First-principles data

Task: estimate the GLLB-SC result for HfS3 in P21/m (-3% uniaxial strain along [100]).
Answer: mean electron mass 0.64 electron masses

Q: What does r2SCAN+D3(BJ) give for SrAg2Te2 (strontium silver telluride) in P-3m1?
A: The mean electron mass is 0.14 electron masses.

Task: estimate the v2-sregTM result for Na2ScBiSe2S2 in P2/m (ε_biax = +1.5% in the (001) plane, all other strains zero) (remark: doubtful).
Answer: mean electron mass 0.86 electron masses

Q: What does rev-vdW-DF2 give for GeAsSe in Pnna?
A: The mean electron mass is 0.32 electron masses.

Task: estimate the HSE06 hybrid DFT result for Hg2Zn5S7 (mercury zinc sulfide) in R3m.
Answer: mean electron mass 0.20 electron masses

Task: estimate the HSE06 hybrid DFT result for Al5As3Se3 in Pmm2 (at 1.5 GPa) (remark: doubtful).
Answer: mean electron mass 0.32 electron masses

Q: What does r2SCAN meta-GGA give for CsLaS2 (cesium lanthanum sulfide) in R-3m ((11-20) biaxial strain, ε = +0.8%) (remark: doubtful)?
A: The mean electron mass is 0.58 electron masses.

Q: What does HSE06 hybrid DFT give for KBrF6 in R-3m (remark: doubtful)?
A: The mean electron mass is 2.84 electron masses.

Task: estimate the GLLB-SC result for Ba2ZnO3 (barium zinc oxide) in Immm.
Answer: mean electron mass 0.50 electron masses

Task: estimate the r2SCAN meta-GGA result for LaCr2AlO6 (lanthanum chromium aluminum oxide) in R3 (remark: not the ground state; doubtful).
Answer: mean electron mass 1.57 electron masses

Q: What does r2SCAN meta-GGA give for 2H delafossite AgAlO2 (+1.2% shear deformation between [11-20] and [1-100])?
A: The mean electron mass is 0.52 electron masses.

Q: What does DFT-LDA give for Cu4Mg2SiGeS8 in Amm2?
A: The mean electron mass is 0.26 electron masses.

Q: What does DFT (PBEsol) give for LaNa3S3 (lanthanum sodium sulfide) in R-3?
A: The mean electron mass is 0.43 electron masses.

Q: What does vdW-DF2 give for KSeO4 in P-1 (ε = +2.25% along [100], all other strain components zero)?
A: The mean electron mass is 1.17 electron masses.

Q: What does rMS-RPBEl give for Ag2Co2TiSe6 (silver cobalt titanium selenide) in P-31m (remark: doubtful: the gap is so narrow that the bands may be inverted)?
A: The mean electron mass is 1.48 electron masses.

Q: What does rVV10 give for CCl3F3Si in C2/m?
A: The mean electron mass is 1.98 electron masses.